GaN (wurtzite), Y content 33.3% of cation sites ((0001) monodomain film, in-plane biaxial strain -2%, a single quasi-random Ga32Y16N48 configuration) was studied in DFT (LDA) (remark: the same calculation in r2SCAN+rVV10 missed its lab check), where its piezoelectric constant d33,f of a clamped film (along its normal) equals 5.58 pm/V.
Within optB88-vdW//rev-vdW-DF2, the reaction Ti(CH3CH(CH3)O)3(CH3C(CH3)O)* → Ti(CH3CH(CH3)O)3* + CH3C(CH3)O* on N/Ti-terminated TiN(100) (remark: the same calculation in rev-vdW-DF2 missed its lab check) is found to have an activation barrier from the adsorbed reactant of 1.63 eV.
Within DFT-r2SCAN, W_Ni in nickel monosilicide (NiSi) (No. 62) (remark: not checked against measurements) is found to have a formation energy relative to that of W's most stable site (extreme Ni-rich limit, where a native defect costs no energy) of 0.02 eV, a formation energy relative to that of W's most stable site (extreme Si-rich limit, where a native defect costs no energy) of 0.00 eV and a formation energy relative to that of W's most stable site (chemical potentials midway between their two extremes) of 0.00 eV.
An O atom (bonded to 1 Ga and 2 Zn; 2.74 Å from the defect) at an O vacancy (charge +2; the missing O was bonded to 1 In, 1 Ga and 1 Zn; nearest metals Zn at 2.0 Å, In at 2.3 Å, Ga at 2.9 Å, Zn at 3.2 Å and Ga at 3.3 Å) in reduced-density amorphous InGaZnO4 (ρ = 4.75 g cm⁻³) was studied in DFT-r2SCAN (remark: such values missed their lab check; a learned potential made the glass), where its quadrupole coupling C_Q of ¹⁷O equals 5.38 MHz and its field-gradient asymmetry η equals 0.41.
The reaction C11H19O2* + H2 → Hthd + H* at a full inhibitor layer of 2,2,6,6-tetramethyl-3,5-heptanedione (enol) (bound by Hthd → C11H19O2* + ½ H2; 1.3 per nm²) on bare (111) face of copper (A = 1.48 nm², P = 10 Pa) was studied in transition-state theory on r2SCAN+rVV10 (remark: this method missed its lab check on layers' densities and losses), where its Arrhenius activation energy of the reaction from the adsorbed state (250 °C) equals 0.40 eV, its log10 of the prefactor of the reaction from the adsorbed state in s⁻¹ (250 °C) equals 11.2, its log10 of the rate constant of the reaction from the adsorbed state in s⁻¹ (250 °C) equals 7.4, its log10 of the reverse rate constant in s⁻¹ (250 °C) equals 4.1, its Arrhenius activation energy of desorption of the gaseous product (250 °C) equals 1.03 eV and its log10 of the prefactor of desorption of the gaseous product in s⁻¹ (250 °C) equals 17.1.
the P42/nmc tetragonal modification of HfO2 (pinned to the (111) surface mesh of the polar phase at +1% biaxial strain, own lowest-energy film orientation) was studied in DFT (LDA) (remark: not checked against measurements), where its shortest edge of the pseudocubic cell equals 5.016 Å, its middle edge of the pseudocubic cell equals 5.018 Å and its longest edge of the pseudocubic cell equals 5.129 Å.
the gas-phase dissociation PHMe2 → PMe2 + H was studied in B2GP-PLYP-D3(BJ)//ωB97X-D3(BJ) (remark: not checked against measurements), where its bond dissociation energy at 0 K equals 3.28 eV.
Within rev-vdW-DF2, the Ru(0001) surface with a layer of adsorbed MeCp ligands (cell cross-section 1.02 nm^2) is found to have a work function (1.0 per nm²) of 4.36 eV, a mean Bader charge per adsorbate (1.0 per nm²) of -0.34 e, a work function (2.0 per nm²) of 3.79 eV, a mean Bader charge per adsorbate (2.0 per nm²) of -0.43 e, a work function (2.9 per nm²) of 3.46 eV and a mean Bader charge per adsorbate (2.9 per nm²) of -0.51 e.
A Ga atom (neighbours O at 1.84, 1.90 and 1.94 Å; nearest metal Zn at 2.76 Å; 1.66 Å from the defect) with the most spin in its sphere at an O vacancy (charge +1; the missing O was bonded to 1 Ga and 3 Zn; nearest metals Ga at 1.7 Å, Zn at 1.7 Å, Zn at 2.2 Å, Zn at 2.6 Å and Zn at 2.9 Å) in amorphous In-Ga-Zn oxide (In:Ga:Zn = 1:1:4) was studied in HSE06 on r2SCAN geometries (remark: a learned potential made the glass; this form is never the stable one in HSE06), where its net s spin on the atom (in its PAW sphere) equals 0.130 electrons, its net p spin on the atom (in its PAW sphere) equals 0.132 electrons and its net d spin on the atom (in its PAW sphere) equals 0.003 electrons.
the gas-phase dissociative ionization e⁻ + CH3CF2CH3 → CH3CF2⁺ + CH3 + 2 e⁻ (parent molecule: 2,2-difluoropropane) was studied in CCSD(T)//ωB97X-D3(BJ), where its thermochemical threshold energy at 0 K equals 11.84 eV.
Within r2SCAN+rVV10, a C atom (in C2H6HfO2; bonded to 3 H and O; 3.2 Å above the adsorbate-free surface's top heavy atom) of the adsorbed product of the step O-H* + O-Hf(OMe)3* → (O)2Hf(OMe)2* + MeOH (earlier: Hf(OMe)4 monomer binds at O-H and loses OMe as MeOH) on amorphous SiO2 with 4.1 OH per nm² (coverage 0.69 per nm²) (remark: one small patch, and a learned potential made the glass; the surface is metastable, as it has a lower form; the product may have lower forms) is found to have a bond length C-H of 1.09 Å and a bond length C-O of 1.41 Å.
the θ-CuAl2(001) slab with one As atom substituted at the Cu site 3.5 Å below its Al-terminated surface was studied in r2SCAN+rVV10 on rescaled rev-vdW-DF2 geometries (remark: the same calculation in rev-vdW-DF2 missed its lab check on pure metals), where its substitution energy (As taken from gaseous AsH3 minus 3/2 H2, Cu returned to solid Cu) equals 1.03 eV.
ScCl3 on Al/Sc-terminated Al3Sc(111) in the presence of preadsorbed scandium (10.3 × 10¹⁴ atoms/cm²) (cell cross-section 1.16 nm^2) was studied in rev-vdW-DF2 (remark: this method missed its lab check on clean surfaces; it may split as it lands), where its adsorption energy (negative if bound) equals -4.29 eV and its change in adsorption energy from the clean surface (positive if weaker) equals -1.32 eV.
Mg and Ti co-doped wurtzite GaN (25% and 25% of cation sites, respectively) (0 GPa, Ga24Mg12Ti12N48 quasirandom supercell, single configuration) was studied in DFT-r2SCAN (remark: not checked against measurements), where its static permittivity perpendicular to c (at fixed strain) equals 11.07 and its static permittivity along c (at fixed strain) equals 12.84.
the decomposition of surface-bound CH2NH to surface-bound CH2N and hydrogen adatom on Pt(111) was studied in harmonic transition-state theory on RPBE//rev-vdW-DF2, where its log10 of the forward rate constant in s⁻¹ (200 °C) equals 1.3, its log10 of the forward rate constant in s⁻¹ (300 °C) equals 3.5, its log10 of the forward rate constant in s⁻¹ (400 °C) equals 5.0, its log10 of the backward rate constant in s⁻¹ (300 °C, per site at unit coverages) equals 3.9 and its log10 of the reaction probability per collision from the gas (300 °C) equals -10.0.
Cr_C in diamond (carbon) (charge q = 0, 2S = 2, n_def = 1×10²⁰ cm⁻³) was studied in PBEsol (partly with r2SCAN force constants) + T-matrix and Boltzmann transport (remark: the same calculation in r2SCAN missed its lab check; leaves out scattering by the defect's spin or reorientation; from a small supercell, whose images affect the defect strongly), where its lattice thermal conductivity at 300 K (free paths limited by boundaries to 20 nm) equals 63.2 W/(m K), its lattice thermal conductivity at 300 K (free paths limited by boundaries to 100 nm) equals 166 W/(m K) and its lattice thermal conductivity at 300 K (free paths limited by boundaries to 1000 nm) equals 311 W/(m K).
an N dangling bond (backed by two Si) with added H near the interface of Si3N4 on Si(001) (4.1 Å into the amorphous Si3N4 from interface 2) was studied in DFT-r2SCAN (remark: one site in one model; a lower structure may be missing; not checked against measurements), where its binding energy (positive if bound) relative to a free H atom (Fermi level at the VBM of Si) equals 3.99 eV, its binding energy (positive if bound) relative to a free H atom (Fermi level at mid-gap of Si) equals 3.61 eV and its binding energy (positive if bound) relative to a free H atom (Fermi level at the CBM of Si) equals 3.23 eV.
gaseous Nb(NtBu)H (name: (tert-butylimido)hydridoniobium) was studied in ωB97M-V//ωB97X-D3(BJ), where its change in the cation's energy on relaxing from the neutral's geometry equals -0.11 eV.
Within DFT-PBEsol, AlN (wurtzite), Y content 16.7% of cation sites (film orientation (0001), +1% biaxial strain, Al40Y8N48 simulation cell, one quasi-random structure) (remark: the same calculation in r2SCAN+rVV10 missed its lab check) is found to have an electromechanical coupling kt² of 14.0 %.
Within r2SCAN + Boltzmann transport, thin melt-quenched SiC liner on MnP-type NiSi(010) (layer areal density 44 atoms/nm², average of 2 samples, 114 Å² in-plane cell) (remark: this method missed its lab check on pure metals; a learned potential made the layer) is found to have a diffuseness 1 - p of electron scattering (share of drift momentum lost, 0 if specular) of 0.919, an added resistivity times thickness per surface of a thick film (averaged over current directions) of 19.94 μΩ cm nm, an added resistivity times thickness per surface of a thick film (current along [100]) of 16.18 μΩ cm nm and an added resistivity times thickness per surface of a thick film (current along [001]) of 23.70 μΩ cm nm.
A surface Al atom (bonded to 3 O, and to C of the adsorbate; 0.5 Å above the adsorbate-free surface's top heavy atom; one of 2 alike) beside reacted GaMe3 (split into CH3Ga (on O) and 2 × CH3 (on Al)) on clean α-Al2O3(0001) surface (coverage = 0.73/nm2) was studied in r2SCAN ΔSCF on r2SCAN+rVV10 geometries (remark: its lab check passed, but had no case like this; its calibration, in a metal, may not carry over; other products may be lower), where its core-level Al 2p3/2 binding energy (from the vacuum level of the adsorbate-free surface, calibrated to one measured line) equals 77.60 eV.
An O atom (neighbours Ga at 1.86 Å (which has 5 O), In at 2.05 Å (5 O), In at 2.24 Å (6 O)) in amorphous In-Ga oxide (In:Ga = 1:1) (defect-free, quenched sample 3, 1 eV broadening, energy scale calibrated to ZnO's measured peak) was studied in r2SCAN with a full core hole (remark: such values missed their lab check; a learned potential made the glass), where its onset of the O K-edge absorption (where the cross-section reaches 0.25 Mb) equals 531.29 eV, its centroid of the O K-edge absorption (over 528 to 548 eV) equals 538.86 eV, its peak energy of the O K-edge absorption (1st of 4 peaks) equals 532.4 eV, its peak energy of the O K-edge absorption (2nd of 4 peaks) equals 534.2 eV, its peak energy of the O K-edge absorption (3rd of 4 peaks) equals 539.9 eV and its peak energy of the O K-edge absorption (4th of 4 peaks) equals 546.5 eV.
Ge on Si's site next to interstitial H in β-Si3N4 (P63/m) (charge 0, spin 1/2, about Cs symmetry, nucleus: Ge with 3 N at 1.85 to 1.88 Å, part of the defect and with the most spin) was studied in r2SCAN on HSE06 geometries (remark: this charge is never the stable one), where its quadrupole coupling eQVzz/h of ⁷³Ge equals 17.3 MHz and its net spin on the atom (in its Voronoi cell) equals 0.500 electrons.
Within PW6B95-D3(BJ)//ωB97X-D3(BJ), the gas-phase reaction Si(CH3)3(N(CH3)2) + SiH(OSiH3)3 → SiH(CH3)3 + Si(OSiH3)3(N(CH3)2) (second reactant: a molecular model of a hydride; surface modeled: silica) (remark: not checked against measurements) is found to have a reaction enthalpy at 298 K of -19.8 kJ/mol.
attack by two HF(aq) on the SiN_x model cluster Si(NHSiH3)2(OH)-NHSiH3 with rupture of the Si–N bond (3 additional explicit water molecules, 1 M preassociated etchant, associative pathway) was studied in ωB97M-V/C-PCM//B3LYP-D4 (remark: this method missed its lab check; ωB97M-V's Si-N barriers are far below those from measured etch rates), where its Gibbs energy barrier at 25 °C (largest rise from the reactants or any minimum reached first) equals 41.6 kJ/mol and its log10 of the Eyring rate per bond in s⁻¹ (25 °C, 1 mol/L of preassociated etchant) equals 5.5.
Within r2SCAN+rVV10, a free-standing (001) film of 6 cation layers cut from anatase (I41/amd) TiO2 (in-plane lattice relaxed, with areas as cut, bare) (remark: not checked against measurements; the k-mesh can miss a band edge) is found to have an electron affinity (from the bulk band edge, mean of both faces) of 4.93 eV.
the gas-phase dissociation GeMe3(SiMe3)⁺ → GeMe3⁺ + SiMe3 was studied in ωB97M-V//ωB97X-D3(BJ) (remark: not checked against measurements), where its dissociation energy at 0 K equals 1.77 eV.
the dipolar dissociation (DD) channel e⁻ + SnFI3 → I⁻ + [SnFI2]⁺ + e⁻ (gas phase) was studied in ωB97M-V//ωB97X-D3(BJ) (remark: not checked against measurements), where its thermochemical threshold energy at 0 K equals 7.54 eV.
the product complex for the gas-phase ligand-exchange reaction TiBr4 + AlH3 → TiHBr3 + AlH2Br (multiplicity = 1) was studied in PW6B95-D3(BJ)//ωB97X-D3(BJ) (remark: not checked against measurements), where its enthalpy at 298 K relative to the separated reactants equals -87.8 kJ/mol.
the gas-phase reaction Ru(C2H5)Cp(CO) + HOSiH2OSiH2OH → RuH(OSiH2OSiH2OH)(C2H5)Cp(CO) (second reactant: a molecular model of a pair of neighbouring silanols; surface modeled: silica) was studied in transition-state theory with Eckart tunneling on ωB97M-V//ωB97X-D3(BJ) (remark: not checked against measurements; a proton relay through the neighboring OH wasn't searched, and can be far lower), where its log10 of the reaction probability per collision (100 °C, high-pressure limit) equals -17.4, its log10 of the reaction probability per collision (200 °C, high-pressure limit) equals -15.4, its log10 of the reaction probability per collision (300 °C, high-pressure limit) equals -14.0 and its log10 of the reaction probability per collision (400 °C, high-pressure limit) equals -13.0.
wurtzite ZnO with Sn on 4.17% of the cation sites and compensating vacancies on 4.17% of the cation sites (stress-free, one quasi-random Zn44Sn2O48 cell, single domain) was studied in DFT-r2SCAN (remark: not checked against measurements), where its elastic constant C11 equals 184 GPa, its elastic constant C12 equals 114 GPa, its elastic constant C13 equals 94 GPa, its elastic constant C33 equals 164 GPa and its elastic constant C44 equals 38 GPa.
an isolated pair of neutral O and Au atoms (lowest electronic state found, classical scattering by the repulsive part of the potential, by centre-of-mass energy) was studied in scalar-relativistic Hartree-Fock (remark: not checked against measurements), where its momentum-transfer cross section (at 100 eV) equals 3.04 Å², its momentum-transfer cross section (at 300 eV) equals 1.85 Å², its momentum-transfer cross section (at 1000 eV) equals 0.971 Å² and its momentum-transfer cross section (at 3000 eV) equals 0.473 Å².